DFT results

With LAK on r2SCAN geometries, we obtain for a Zn atom (neighbours O at 1.88, 1.96, 2.09 and 2.15 Å; nearest metal Zn at 2.66 Å; 4.24 Å from the defect) at interstitial H (charge 0; as H on metal; nearest metals Zn at 1.7 Å, Zn at 1.8 Å, Zn at 2.4 Å, Zn at 2.7 Å and Zn at 3.4 Å) in amorphous gallium zinc oxide with an atomic Ga:Zn ratio of 1:5 (remark: a learned potential made the glass; the structure isn't a minimum in HSE06; this form is never the stable one in HSE06) a s-orbital spin population in the atom's PAW sphere of -0.002 electrons, a p-electron spin moment of the atom within its PAW sphere of 0.003 electrons and a d spin density integrated over the atom's PAW sphere of 0.009 electrons.

Calculations on an In atom (neighbours O at 2.08, 2.14, 2.26 and 2.31 Å; nearest metal Zn at 3.21 Å; 1.8 Å from the defect) with the most spin in its sphere at an O vacancy (charge +1; the missing O was bonded to 1 In, 1 Ga and 1 Zn; nearest metals In at 1.8 Å, Zn at 2.1 Å, Ga at 2.8 Å, In at 3.0 Å and Ga at 3.3 Å) in InGaZnO₄ (amorphous, low density, 5.24 g/cm³) with r²SCAN (remark: a learned potential made the glass; this form is never the stable one in HSE06) yield a s-orbital spin population in the atom's PAW sphere of 0.156 electrons, a p-electron spin moment of the atom within its PAW sphere of 0.088 electrons and a d spin density integrated over the atom's PAW sphere of 0.002 electrons.

With HSE06 on r2SCAN geometries, we obtain for a Ga atom (neighbours O at 1.84, 1.85, 1.85 and 1.89 Å; nearest metal Ga at 3.14 Å; 2.69 Å from the defect) at interstitial H (charge 0; as H on metal; nearest metals Zn at 1.7 Å, Zn at 2.3 Å, In at 2.7 Å, Ga at 2.7 Å and Zn at 3.0 Å) in amorphous phase of In-Ga-Zn-O with 1:1:2 cation stoichiometry (remark: a learned potential made the glass; this form is never the stable one in HSE06) a s-orbital spin population in the atom's PAW sphere of -0.001 electrons, a p-electron spin moment of the atom within its PAW sphere of -0.002 electrons and a d spin density integrated over the atom's PAW sphere of -0.001 electrons.

Calculations on an H atom (neighbours Ga at 1.58 Å (which has 4 O), Zn at 2.09 Å (4 O); nearest O at 2.66 and 2.70 Å) at an O vacancy holding one H (charge 0; as H on metal; the missing O was bonded to 1 Ga and 3 Zn; nearest metals Zn at 1.4 Å, Ga at 1.8 Å, Ga at 3.2 Å, Zn at 3.4 Å and Ga at 3.6 Å) in amorphous phase of In-Ga-Zn-O with 1:3:2 cation stoichiometry with LAK on r2SCAN geometries (remark: a learned potential made the glass; this form is never the stable one in HSE06) yield a s-orbital spin population in the atom's PAW sphere of 0.000 electrons.